Simulation summary

* molybdenum (Mo), (111) surface plane, 4.6 Å thick layer: spline MEAM (force field) surface energy 3.2 J/m2 [measured: Mo (bcc, Im-3m): mean surface energy 2.2 J/m²]
* Pb3K2C3O9F2 [P63/mmc, hexagonal], isolated sheet, 2L: MACE-MPA-0+D3(BJ) (machine-learned potential) cleaving energy 0.4 J/m2